Au<sub>2</sub>HfBr<sub>6</sub> in No. 15 / r²SCAN+rVV10 / mean Bader basin volume (Au) 28.1 Å³ / mean Bader basin volume (Hf) 12.7 Å³ / mean Bader basin volume (Br) 34.4 Å³
ordered Pd<sub>2</sub>Ge<sub>0.5</sub>Si<sub>0.5</sub> in No. 62 / r²SCAN / nearest neighbours (Pd–Ge) 2.42 Å / nearest neighbours (Pd–Si) 2.45 Å